DFT results

At the r²SCAN+rVV10 level, Bi₄Si₃O₁₂ (100) (I-43d) covered by MoP (10-10) (P-6m2) (remark: this method failed a lab check: work of separation) shows a work of interfacial separation of 0.78 J m-2. At the r²SCAN+rVV10 level, GaAs (110) (F-43m) covered by CuInS₂ (110) (I-42d) shows a work of separation (WoS) of 1.43 J m-2, a d_min across the interface of 2.35 Å and an interface dipole Δ of 0.11 eV. According to r²SCAN+rVV10, IrGe₄ (10-11) (P3₁21) covered by MoP (10-10) (P-6m2) has a work of interfacial separation of 2.15 J m-2, a minimum atom–atom distance between film and substrate of 2.36 Å and a CPD of 0.72 eV. According to r²SCAN+rVV10, Pnma HfSi(210) on R-3m CdCN2(01-12) (remark: this method failed a lab check: work of separation) has a work of interfacial separation of 1.08 J m-2.